Computed values

MoTi7Ca32N32 in P1 by PBEsol (remark: the magnetic order is undecided) => maximum local magnetic moment 0.13 Bohr magnetons, μ_0M_s 0.02 T, magnitude of the spin polarisation P at the Fermi energy 28 %
CdSiN2 in Pna21, start: r²SCAN by G0W0 from r2SCAN => G0W0-corrected r2SCAN minimum direct band gap 3.58 eV, direct QP gap minus fundamental QP gap (G_0W_0 from r2SCAN) 0.56 eV